Simulation summary

[HSE06 hybrid DFT] MgO in Fm-3m, vacancy of Mg next to interstitial H, charge +1, spin 1, about Cs symmetry, nucleus: H with 1 O at 0.98 Å, part of the defect, 3.14 Å from the atom with the most spin (remark: HSE06, which gave the structure, may spread the hole too far): ¹H HFC Axx (principal value of smallest magnitude) = -1.17 MHz, ¹H A-tensor principal component of second-largest magnitude = -2.30 MHz, ¹H principal hyperfine coupling constant (largest in magnitude) = 4.13 MHz
[HSE06 hybrid DFT] 4H-SiC in #186, N–H complex (N(i)–H(i)), 4H polytype, charge +1, spin 1/2, about Cs symmetry, nucleus: H with 1 C at 1.09 Å, part of the defect, 1.98 Å from the atom with the most spin: ¹H HFC Axx (principal value of smallest magnitude) = -1.02 MHz, ¹H A-tensor principal component of second-largest magnitude = -14.4 MHz, ¹H principal hyperfine coupling constant (largest in magnitude) = -21.8 MHz